Calculated properties

We ran DFT-PBE on CsO in Immm and found that its longest distance from Cs to its first shell of neighbours is 3.200 Å.
When CCsNS in Pnma is calculated with DFT-PBEsol, the longest distance from Cs to its first shell of neighbours is 3.352 Å.